{"compound": "Ti3Cu5", "space_group": "P4/mmm", "method": "GGA-PBEsol", "magnetic moment per atom [μB/atom]": 0.13}
{"compound": "Cr2Pd3Pt5", "space_group": "Pm", "system": "spins alternating (001) planes", "method": "AM05", "computed band gap [eV]": 0.00}